- GaAs (F-43m), O on As's site at the As core of the Lomer edge dislocation, Burgers vector 1/2⟨110⟩, line along ⟨110⟩, glide plane (001), core structure: 5/7 ring, one defect per 16.0 Å of line: HSE06 on r2SCAN geometries (remark: the same calculation in r2SCAN missed its lab check in Si; includes the potential of a charged line, which depends on the cell; the crystal between the cell's cores is strongly sheared) defect–dislocation binding energy for q = +1, positive for attraction 1.42 eV, defect–dislocation binding energy for q = -1, positive for attraction 2.05 eV
- reaction Co(tmeda)Cl2* → CoCl2* + tmeda* on Si-terminated CoSi2(111), tmeda: tetramethylethylenediamine: rev-vdW-DF2 d(Co–N) at the transition state for the bond being cleaved 3.26 angstrom, rigid-slab imaginary frequency at the first-order saddle point, given as a positive number 39 cm⁻¹, net QTAIM charge on the adsorbate in the transition state -0.74 e, ΔZPE‡ (forward) -0.04 eV
- 4H-silicon carbide (P6_3mc, hexagonal), Mo in an interstitial position, 4H polytype, charge +1, spin 1/2, about C3v symmetry, nucleus: C with 4 Si at 1.88 Å, 5.08 Å from the atom with the most spin, mean of 3 alike: r2SCAN on HSE06 geometries (remark: in a test radical the isotropic part was over 25% off the all-electron value) A_iso(¹³C) 5.53 MHz, ¹³C anisotropic hyperfine parameter b (A∥ = a + 2b) 0.69 MHz
- ordered Hf0.5Zr0.5O2 (Pc, monoclinic), Y–vacancy complex (Y_{Hf}–V_{O}), polar orthorhombic phase, Hf and Zr in alternate (001) planes, charge 0, spin 1/2, on the O site with 2 Hf and 1 Zr at a mean 2.11 Å, about C1 symmetry, nucleus: Zr with 6 O at 2.03 to 2.22 Å, with the most spin: DD-PBE0 on HSE06 geometries (remark: the isotropic part is numerically unsure by about 3 MHz; the isotropic part lacks core polarization) ⁹¹Zr isotropic hyperfine coupling constant -81.0 MHz
- the reaction PH* → H* + P* on Al-terminated NiAl(100): harmonic transition-state theory on r2SCAN+rVV10//rev-vdW-DF2 (remark: the same calculation in rev-vdW-DF2 missed its lab check on barriers) log₁₀ of the forward rate constant k_f (s⁻¹) at 200 °C 4.0, log₁₀ of the forward rate constant k_f (s⁻¹) at 300 °C 5.6, log₁₀ of the forward rate constant k_f (s⁻¹) at 400 °C 6.7, log10 of the reverse reaction rate per site in s⁻¹ at unit coverages and 300 °C -0.3
- wurtzite ZnO doped with 8.33% Cd on the cation sites, (0001) film at +3% biaxial strain, one quasi-random Zn44Cd4O48 cell, lowest unconstrained path found for polarization reversal in 48 formula units: DFT (LDA) (remark: not checked against measurements) ferroelectric switching barrier 49.3 meV per formula unit
- boron nitride (F-43m, cubic), Co-on-B substitution, net spin 2 μB at charge 0 and 3 μB at charge -1: hybrid DFT (HSE06) (remark: such values missed their lab check) PL FWHM (0 K, electron capture, initial charge 0) 0.57 eV, emission FWHM at 0 K for hole capture in charge state -1 0.53 eV
- Ru(0001), with a quarter layer of O in hcp hollows (2×2), band of the symmetric Si-C stretch of CH3 bonded to Si (one mode per cell) at the reacting site after the step SiMe3(NMe2) → SiMe3* + NMe2*, 1.0 nm² cell: r2SCAN+rVV10 (remark: the product may have lower forms) mean length of the bonds involved in the stretch 1.861 angstrom, Cartesian IFC between the bonded atoms in the bond direction 15.0 eV/Å²
- aqueous oxidation of the Ge-H bond of GeH2(GeH3)-H (a cluster model of germanium) by peracetic acid with HF, 3 further explicit waters, etchant at 1 mol/L, its parts already together, one-step oxidation: ωB97M-V/C-PCM//B3LYP-D4 (remark: this method missed its lab check) Gibbs free energy of association of the separated reactants into the reactant complex at 25 °C 33.0 kJ/mol, Gibbs free energy of the product complex relative to the separated reactants at 25 °C -349.6 kJ/mol
- O interstitial close to the Si(001)/HfO2 interface, 7.1 Å into the amorphous HfO2 from interface 2, the lower (001) face of Si against HfO2, bonded to 2 Hf + 1 O at charge 0, bonded to 3 Hf at charge -2: TASK (remark: one site in one model; shallow levels aren't counted; includes a wider rearrangement of the stack; its depth differs with its charge) stable defect charge state q from VBM to CBM of Si -2 e
- single Mg adatom at an A step (with a square microfacet) of Ag(111): transition-state theory on r2SCAN+rVV10 (remark: this method missed its lab check on barriers; the prefactor is assumed, and may be tenfold off) k_ex,down per path (T = 25 °C) 3.2e+07 s⁻¹, k_ex,down per path (T = 100 °C) 3e+08 s⁻¹, k_ex,down per path (T = 250 °C) 3.8e+09 s⁻¹, k_ex,down per path (T = 400 °C) 1.5e+10 s⁻¹
- initially bare Si(100), with buckled dimers (p(2×2)), after adding 8.5 F per nm², one impact of a neutral 25 eV Ar atom, incident along the normal, on a line that passes 0.78 Å from F 1.4 Å above the top and 0.24 Å from Si 0.1 Å below the top, slab at 0 K, depths below the host's highest atom, negative above it: r2SCAN molecular dynamics (remark: one trajectory, not a mean) kinetic energy of the substrate at t = 1.2 fs 0.00 eV, kinetic energy of the substrate at t = 7.1 fs 0.00 eV, kinetic energy of the substrate at t = 13 fs 0.06 eV, kinetic energy of the substrate at t = 20.4 fs 3.37 eV, kinetic energy of the substrate at t = 29.6 fs 13.59 eV, kinetic energy of the substrate at t = 41.1 fs 13.40 eV
- individual Ta adatom on Cu(111) at +3% (tensile) in-plane biaxial strain: r2SCAN+rVV10 nearest-neighbor Cu distance at the lowest-energy site 2.39 angstrom, adatom z coordinate at its ground-state site, with the clean surface's topmost atom at z = 0 1.73 angstrom, Bader charge q in the most favorable site 0.65 e, abs(m_s) of the adatom from Hirshfeld partitioning, lowest-energy adsorption site 1.93 μ_B
- monoclinic zirconium dioxide (P2_1/c, monoclinic), Ga–Ta complex (Ga_{Zr}–Ta_{Zr}), in its lowest form at each charge: DD-r2SCAN (remark: not checked against measurements) ΔV_rel (q = -1, E_F = E_V) -2.9 Å^3, defect relaxation volume in charge state -1 at E_F = E_CBM -3.2 Å^3
- layered hexagonal (held flat) Al0.67Sc0.33N with Mg on 4.17% of the cation sites and Ti on 4.17% of the cation sites, stress-free, one quasi-random Al28Sc16Ti2Mg2N48 cell: r2SCAN+rVV10 crystal volume per cation-sublattice site 22.09 Å^3, axial ratio c/a 1.243
- amorphous In-Zn oxide (In:Zn = 1:3), Zn atom (bonded to 4 O; 3.29 Å from the defect) at an O vacancy holding one H (charge +1; as H on metal; the missing O was bonded to 1 In and 3 Zn; nearest metals Zn at 2.0 Å, Zn at 2.1 Å, In at 2.4 Å, Zn at 2.8 Å and Zn at 3.4 Å): LAK on r2SCAN geometries (remark: such values missed their lab check; a learned potential made the glass) C_Q (e²qQ/h) of ⁶⁷Zn 15.7 MHz
- a-InGaZnO4 with 6.9 surface OH sites per nm², band of the O-H stretch of hydrogen-bonded OH bonded to Al and In (one mode per cell) at the reacting site before the step O-H* + O-AlCl2* → (O)2AlCl* + HCl (earlier: AlCl3 monomer binds at O-H and loses Cl as HCl), 1.2 nm² cell: DFT (PBEsol) (remark: not checked against measurements; one small patch, and a learned potential made the glass; other bonds also changed, which the equation doesn't show) out-of-plane IR intensity per cell 260 km/mol
- protonolysis reaction Ti(OH)Cl3(g) + H2O(g) → Ti(OH)2Cl2(g) + HCl(g): CCSD(T)//ωB97X-D3(BJ) (remark: the same calculation in ωB97M-V missed its lab check on transition metals' reaction enthalpies) molar reaction enthalpy Δ_rH at T = 298 K 15.2 kJ/mol
- α-aluminum oxide, Hf–vacancy complex (Hf_{Al}–V_{O}), charge -1, spin 1, about C1 symmetry, nucleus: O with 4 Al at 1.82 to 1.97 Å, 3.15 Å from the atom with the most spin: hybrid DFT (HSE06) (remark: the ground state is unsure) atomic p spin population ρ_p (PAW sphere) 0.026 electrons
- vapor-phase conversion of TiCl4 to Ti(CH3C(O)O)Cl3 by protonolysis with CH3C(O)OH (byproduct HCl): ωB97M-V//ωB97X-D3(BJ) (remark: this method missed its lab check on transition metals' reaction enthalpies) molar reaction enthalpy Δ_rH at T = 298 K 2.5 kJ/mol, molar Gibbs energy change on reaction at 100 °C and a pressure of 1 bar 7.4 kJ/mol, molar Gibbs energy change on reaction at 200 °C and a pressure of 1 bar 9.1 kJ/mol, molar Gibbs energy change on reaction at 300 °C and a pressure of 1 bar 10.8 kJ/mol, molar Gibbs energy change on reaction at 400 °C and a pressure of 1 bar 12.5 kJ/mol
- SiH2Cl adsorbed on Ni-terminated δ-Ni2Si(100) (axes b < a < c) precovered with 2.9 PF3 per nm², 1.05 nm² cell: r2SCAN+rVV10//rev-vdW-DF2 (remark: the same calculation in rev-vdW-DF2 missed its lab check on clean surfaces; the layer rearranges into a higher form than its reference, and a lower one may exist) ΔE_form with SiH4, HCl and H2 gases as the energy reference -2.72 eV, change in adsorbate binding energy from the clean surface (positive = weakened, negative = strengthened) 0.34 eV
- the reaction SiF3CH3* → CH3* + SiF3* on Mo/Si-terminated tetragonal MoSi2(110): harmonic transition-state theory on optB88-vdW//rev-vdW-DF2 (remark: the same calculation in rev-vdW-DF2 missed its lab check on barriers; DFT didn't follow the whole path) log₁₀ of the forward rate constant k_f (s⁻¹) at 200 °C 1.4, log₁₀ of the forward rate constant k_f (s⁻¹) at 300 °C 3.1, log₁₀ of the forward rate constant k_f (s⁻¹) at 400 °C 4.3, log10 of the reverse reaction rate per site in s⁻¹ at unit coverages and 300 °C 2.3, log₁₀ of the surface reaction probability per collision from the gas phase at 300 °C -8.7
- Al7BN8 (Cm), Co on B's site, an ordered alloy: r2SCAN with HSE06 band edges (remark: less sure for a partly filled d or f shell; a charge may not be stable; the host's gap may be too narrow; this method missed its lab check) E(2+/+) - E_VBM 0.27 eV, E_CBM - E(2+/+) 4.82 eV
- a Ga dangling bond (backed by three As) near the interface of HfO2 on GaAs(110), 1.0 Å into the GaAs from interface 2, the lower (110) face of GaAs against HfO2, total charge 0, reaction: Ga• + HCl → Ga-Cl + H: LC-ωPBE (remark: one path at one site in one model; the released atom ends up bonded, not free; an end point may not be fully relaxed; not checked against measurements) E_a,fwd 0.66 eV, barrier height for the reverse reaction 1.88 eV, energy difference between final and initial states, E_f − E_i -1.21 eV
- inverse spinel zinc orthostannate (P4_122, tetragonal), Au in an interstitial position: hybrid DFT (HSE06) (remark: a lower state may be missing; the guest may have taken a host atom's site; spin-orbit coupling matters here, and is left out; less sure for a partly filled d or f shell; a charge may not be stable; an unsure finite-size correction; the carriers may be the host's own; the host's gap may be too narrow; this method missed its lab check) E(5+/4+) - E_VBM 0.26 eV, E_CBM - E(5+/4+) 3.05 eV
- HfSSe on ZrS2 with the S plane at the interface (S-Hf-Se upward), AbC AbC stacking, sites lettered from the bottom, anions in capitals, strained to a common lattice: HSE06-D3(BJ) on r2SCAN+rVV10 geometries (remark: not checked against measurements) out-of-plane potential difference (top minus bottom, in vacuum) -21.7 mV
- oxygen vacancy near the a-ZrO2/a-Al2O3 interface, 1.9 Å into the amorphous Al2O3 from interface 1: HISS (remark: one site in one model; a metastable level in HSE06; includes a wider rearrangement of the stack; the same calculation in HSE06 missed its lab check) ε(+1/0) − E_VBM, a-ZrO2 3.60 eV
- reaction Al(iPr-amd)Cl* → AlCl* + iPr-amd* on Al-terminated Ni2Al3(10-11), iPr-amd: N,N'-diisopropylacetamidinate: harmonic transition-state theory on rev-vdW-DF2 (remark: this method missed its lab check on barriers) log₁₀ of the forward rate constant k_f (s⁻¹) at 200 °C 1.1, log₁₀ of the forward rate constant k_f (s⁻¹) at 300 °C 3.4, log₁₀ of the forward rate constant k_f (s⁻¹) at 400 °C 5.0, log10 of the reverse reaction rate per site in s⁻¹ at unit coverages and 300 °C 1.1
- palladium silicide (P-62m, hexagonal), vacancy-mediated Zr diffusion, on Pd's site, paired with a vacancy of Pd: optB86b-vdW on r2SCAN geometries (remark: not checked against measurements; activation energies built on it missed their lab check) barrier to migration parallel to the (001) plane 1.51 eV, E_m (3D), upper bound 2.01 eV, highest saddle-point energy for solute jumps, relative to the most stable solute–vacancy pair 1.51 eV
- bixbyite In2O3 exposing an adsorbate-free (111) plane, reacted NF3 (split into NO (with O from the slab, on O) and 3 × F (on In)), coverage 0.56 per nm²: r2SCAN on r2SCAN+rVV10 geometries (remark: other products may be lower) vacuum level (VL) shift due to the adsorbate, referenced to the adsorbate-free surface 0.17 eV
- HfO2 in non-crystalline form, one triplet O2 molecule, at one cell's lowest site, centred 1.62 Å from the nearest atom of the undisturbed glass, closest contact O to Hf 2.27 Å, at rest: r2SCAN+rVV10 (remark: a learned potential made the glass; bonds of the glass change; the search can miss sites where the gas takes an electron or reacts) highest harmonic vibrational wavenumber of the guest in the rigid glass 1490 cm⁻¹, harmonic vibrational frequency of the guest's 2nd highest mode with the glass atoms frozen 340 cm⁻¹, guest harm. vib. freq. (3rd highest, glass fixed) 280 cm⁻¹, 4th highest harmonic frequency of the guest (host atoms fixed) 220 cm⁻¹, 5th highest harmonic frequency of the guest (host atoms fixed) 200 cm⁻¹, 6th highest harmonic frequency of the guest (host atoms fixed) 160 cm⁻¹
- zirconium (P6_3/mmc, hexagonal), vacancy-mediated Pd diffusion, on Zr's site, paired with a vacancy of Zr: DFT (r2SCAN) m_Pd, lowest-energy state 0.01 μ_B, ΔV_rel (ground state) -22.4 Å^3, minimum Pd-Zr distance in the ground state 3.01 angstrom